Computed values

Ge$_5$Si$_7$ (space group R3, #146); GFN1-xTB (tight binding); incompressibility: 78 GPa
alpha-LiAlO$_2$(11-20) surface (space group R-3m, #166), slab thickness = 14.0 Å; HSE06@PBE; theoretical electronic band gap: 5.25 eV
CoPdNi (space group P-3m1); PET-OMat-S (machine-learned potential); elastic modulus C$_{44}$: 67.23 GPa; ν$_H$: 0.309
Ga$_4$Te$_3$S (space group Cm, #8); MACE-MPA-0+D3(BJ) (machine-learned potential); polycrystalline shear modulus in the Voigt-Reuss-Hill approximation: 19.28 GPa; E$_{Hill}$: 47.85 GPa; highest zone-center phonon frequency of the computed cell: 263.1 cm⁻¹; ν$_H$: 0.241